## monoclinic Pb₁₅Zr₁₆TeO₄₈ (space group #8)
HSE results
E_f: -2.51 eV/atom